crystal	space group	case	method	elastic shear modulus [GPa]	Young's modulus [GPa]	observed
Cs$_{2}$Hf$_{6}$O$_{13}$	C2/m	-	r2SCAN meta-GGA	52	136	-
Pt2HfO6	Pnnm	-	r2SCAN meta-GGA	98	258	-
AgCuHgZnBr$_{6}$	P2	-	r²SCAN+rVV10	4	12	-
RbNbO3	R3m	no spin	r²SCAN+rVV10	35.2	95.3	-
PrNi2B2C	I4/mmm	-	r2SCAN meta-GGA	76	200	-
ScMn	P4/mmm	-	r2SCAN meta-GGA	44	108	-
Ru$_{3}$In$_{2}$Sb$_{5}$	I$\bar{4}$3m	-	r²SCAN+rVV10	83	206	-
KZn₂Bi₂	#139	-	r²SCAN+rVV10	13	33	-
Sr$_{9}$HO$_{8}$	I4/mmm	-	r²SCAN+rVV10	55	137	-
Sc$_{4}$NbOs$_{4}$Rh	P4/m	-	r2SCAN meta-GGA	94	243	-
ZrBeAl	P$\bar{6}$m2	-	r²SCAN+rVV10	100	234	-
AlSiO$_{2}$N	Pca2$_{1}$	-	r2SCAN meta-GGA	66	166	-
V$_{2}$CrFe	Fm$\bar{3}$m	-	GGA-PBEsol	115	299	-
KSc$_{4}$SbS$_{4}$	P6$_{3}$/mmc	-	r2SCAN meta-GGA	46	113	-
SnPo	R3m	-	r²SCAN+rVV10	19	47	-
Mg$_{2}$FeNb$_{2}$O$_{8}$	C2/c	-	r²SCAN+U	62	163	-
Ru4Ge3Si	R3	-	r2SCAN meta-GGA	95	245	-
Mg$_{2}$InO$_{2}$(BO$_{3}$)	P2/m	-	GGA-PBEsol	69	178	-
BaMg$_{2}$Cd$_{4}$	I4/mmm	-	r2SCAN meta-GGA	24	61	-
Ti$_{5}$Cd$_{4}$C$_{3}$	R$\bar{3}$m	-	r2SCAN meta-GGA	75	185	-
Li$_{2}$CaSe$_{2}$	P$\bar{3}$m1	-	r²SCAN+rVV10	32	77	-
LiAl$_{2}$O$_{4}$H	R$\bar{3}$m	-	r2SCAN meta-GGA	77	201	-
V$_{2}$Mn$_{5}$Co$_{2}$Al$_{3}$	Immm	-	r2SCAN meta-GGA	96	222	-
YScSnSe$_{4}$	R3m	-	r²SCAN+rVV10	19	48	-
Sc$_{3}$Mg$_{7}$N$_{2}$	P6$_{3}$/mmc	-	r2SCAN meta-GGA	47	113	-
Cu$_{4}$MgTa$_{3}$O$_{12}$	R3	-	r²SCAN+U	93	241	-
NaCaN$_{4}$	P4/mmm	-	GGA-PBEsol	32	81	-
PaB$_{12}$	P6$_{3}$/mmc	-	r2SCAN meta-GGA	133	336	-
L12 CrNi3	Pm-3m	-	r2SCAN meta-GGA	92	238	-
CdTiO$_{3}$ (cadmium titanate)	R3c	-	r2SCAN meta-GGA	67	176	CdTiO3 (perovskite, Pnma): shear modulus 98 GPa (isotropic aggregate value)
BeGeF$_{6}$	R$\bar{3}$	-	r2SCAN meta-GGA	61	138	-
Na$_{2}$Cd$_{3}$Si$_{3}$O$_{10}$	C2/c	-	r2SCAN meta-GGA	39	102	-